Q: What does LAK give for BiTaS4 in C2/m, No. 12 (remark: doubtful: it includes the strain energy of another functional's geometry)?
A: The formation energy from the elements is -0.74 eV/atom.

Task: estimate the RPA@PBEsol result for MnGe in P6/mmm (spins ferromagnetic) (remark: doubtful: it includes the strain energy of another functional's geometry).
Answer: formation energy from the elements -0.15 eV/atom

Task: estimate the r2SCAN meta-GGA result for Ca3Zn in Cmcm.
Answer: formation energy from the elements -0.12 eV/atom

Q: What does rev-vdW-DF2 give for YAuSTe in R-3m?
A: The formation energy from the elements is -1.15 eV/atom.

Q: What does PET-OMAD-S (machine-learned potential) give for C2H4As4 in Cc, No. 9 (remark: doubtful: it includes the strain energy of another functional's geometry)?
A: The formation energy from the elements is 0.10 eV/atom.

Q: What does AM05 give for MnAg2 in C2/m, No. 12 (remark: doubtful: it includes the strain energy of another functional's geometry)?
A: The formation energy from the elements is 0.30 eV/atom.

Task: estimate the MS1 result for Fe5Ga in P4/mmm, No. 123.
Answer: formation energy from the elements -0.06 eV/atom

Q: What does DFT-LDA give for Mn2Fe2PtNi3 in I4mm, No. 107 (remark: doubtful: it includes the strain energy of another functional's geometry)?
A: The formation energy from the elements is 0.01 eV/atom.

Q: What does MACE-MPA-0 (machine-learned potential) give for V4Nb in R-3m, No. 166?
A: The formation energy from the elements is 0.04 eV/atom.

Q: What does HSE06 hybrid DFT give for Eu4GeSTe4 in I4mm, No. 107 (remark: doubtful: it includes the strain energy of another functional's geometry)?
A: The formation energy from the elements is -1.50 eV/atom.

Task: estimate the DFT (PBEsol) result for YNbNi2Sn2 in R3m.
Answer: formation energy from the elements -0.57 eV/atom

Task: estimate the SevenNet-0 (machine-learned potential) result for MnFe3S4 in P-42m, No. 111.
Answer: formation energy from the elements -0.38 eV/atom

Task: estimate the LAK result for ordered NaIn0.5Ga0.5Te2 in Amm2, No. 38.
Answer: formation energy from the elements -0.70 eV/atom

Task: estimate the vdW-DF2 result for BeSnPSb in Cc, No. 9.
Answer: formation energy from the elements -0.10 eV/atom

Q: What does r2SCAN meta-GGA give for Y3Al3Ta2O14 in C2, No. 5?
A: The formation energy from the elements is -3.39 eV/atom.

Task: estimate the rev-vdW-DF2 result for Cd2TeCl2 in P-3m1, No. 164.
Answer: formation energy from the elements -0.78 eV/atom

Q: What does PET-OMat-S+D3(BJ) (machine-learned potential) give for InGaCl6 in C2?
A: The formation energy from the elements is -1.39 eV/atom.

Q: What does r2SCAN-L give for ScPtPd2 in P4/mmm?
A: The formation energy from the elements is -0.90 eV/atom.

Q: What does r2SCAN meta-GGA give for ordered inverse spinel magnesium orthotitanate?
A: The formation energy from the elements is -3.22 eV/atom.
In the lab, Mg2TiO4 (Fd-3m) shows a formation enthalpy of -2164 kJ/mol, or -3.2041 eV/atom (298 K).

Q: What does MACE-MPA-0+D3(BJ) (machine-learned potential) give for KBaHgSb in P-43m, No. 215?
A: The formation energy from the elements is -0.68 eV/atom.

Q: What does rMS-RPBEl give for VNiGa in P63/mmc, No. 194?
A: The formation energy from the elements is -0.33 eV/atom.

Q: What does DFT (PBEsol) give for Li4CdP2 in R-3m, No. 166?
A: The formation energy from the elements is -0.51 eV/atom.

Q: What does r2SCAN meta-GGA give for silver aluminium selenide (AgAlSe2) in Ama2, No. 40?
A: The formation energy from the elements is -0.65 eV/atom.

Q: What does PET-OMat-S (machine-learned potential) give for Mn5Co in P-62m?
A: The formation energy from the elements is -0.04 eV/atom.

Q: What does MACE-MPA-0 (machine-learned potential) give for TaMoC2 in P-6m2, No. 187?
A: The formation energy from the elements is -0.20 eV/atom.

Q: What does SCAN give for Sc2Pt6B in Fm-3m (remark: doubtful: it includes the strain energy of another functional's geometry)?
A: The formation energy from the elements is -1.09 eV/atom.

Task: estimate the PET-OMat-S (machine-learned potential) result for Mg3CoAu2 in P4/mmm, No. 123.
Answer: formation energy from the elements -0.33 eV/atom

Q: What does MS1 give for TaFeAs in P-62m, No. 189 (remark: doubtful: it relaxed to a cell whose proportions differ from the given one's by over 8%)?
A: The formation energy from the elements is -0.32 eV/atom.

Q: What does HSE06 hybrid DFT give for Ca3FeNb2O9 in P-3m1, No. 164 (remark: doubtful: it includes the strain energy of another functional's geometry)?
A: The formation energy from the elements is -2.72 eV/atom.

Task: estimate the HSE06+D3(BJ) result for Ti4S5Te3 in P3m1 (remark: doubtful: it includes the strain energy of another functional's geometry).
Answer: formation energy from the elements -1.23 eV/atom

Q: What does PET-OMat-S (machine-learned potential) give for CoV3P4 in Pm, No. 6?
A: The formation energy from the elements is -0.71 eV/atom.

Q: What does SG4 give for SnSc6Te10 in R-3m (remark: doubtful: it includes the strain energy of another functional's geometry)?
A: The formation energy from the elements is -1.03 eV/atom.